Calculated properties

F adsorbed on clean GaAs(110), coverage 17.7 nm⁻², simulation cell with a 1.35 nm² cross-section parallel to the surface by r²SCAN+rVV10 (remark: a rebuilt layer, which a real surface needn't reach; this method missed its lab check on level shifts) → E$_{vac}$(modified) − E$_{vac}$(unmodified), each relative to the potential deep in the slab 1.37 eV
Cl-passivated Ge(100)-(2×1), one Cl per dimer atom, with 6.3 O per nm² adsorbed, simulation cell with a 1.28 nm² cross-section parallel to the surface by r²SCAN+rVV10 (remark: a rebuilt layer, which a real surface needn't reach; this method missed its lab check on level shifts) → E$_{vac}$(modified) − E$_{vac}$(unmodified), each relative to the potential deep in the slab 0.00 eV
GaN(0001) with 3.8 × 10¹⁴ HCl/cm² adsorbed on an initial termination of 75% Ga–OH and 25% Ga–H$_2$O, simulation cell with a 1.05 nm² cross-section parallel to the surface by RPBE//r²SCAN+rVV10 (remark: a rebuilt layer, which a real surface needn't reach; the polar slab has an unscreened field; the starting surface has a lower form) → E$_{vac}$(modified) − E$_{vac}$(unmodified), each relative to the potential deep in the slab 0.33 eV
hexagonal La$_2$O$_3$(0001), initially bare, with 3.3 O per nm² each replaced by 2 Br, simulation cell with a 1.20 nm² cross-section parallel to the surface by rev-vdW-DF2//r²SCAN+rVV10 (remark: a rebuilt layer, which a real surface needn't reach) → E$_{vac}$(modified) − E$_{vac}$(unmodified), each relative to the potential deep in the slab 1.64 eV